First-principles data

PET-MAD-S 1.6+D3(BJ) (machine-learned potential) predicts that Rn (space group Fm-3m) (started as fcc) has a G_VRH of 0.66 GPa, a Hill-averaged Young's modulus of 1.85 GPa, a c11 of 3.61 GPa, a c12 of 3.23 GPa, a c44 of 1.42 GPa and a νH of 0.408.
PET-MAD-S 1.6 (machine-learned potential) predicts that VHfCN (space group R3m) has a K0 of 254 GPa.
rev-vdW-DF2 predicts that Zr2Hf2PtSe10 (space group P3m1) has a volume of 24 A^3/atom.
r²SCANh gives In₂SnS₅ (space group P1) a calculated band gap of 2.5 eV.
PBEsol gives Pb₃SnSe₄ (space group I4/mmm) a volume of 28 A^3/atom.
SevenNet-0 (machine-learned potential) predicts that Co₂Cu₄Al₉ (space group P3̄m1) has a K0 of 119 GPa.
HSE06 predicts that Nb₂Rh₂GaBi (space group I4̄2d) has a K0 of 170 GPa.
PET-OMat-S (machine-learned potential) predicts that Sc₄SiSe₃ (space group Cmmm) has a volume of 21 A^3/atom.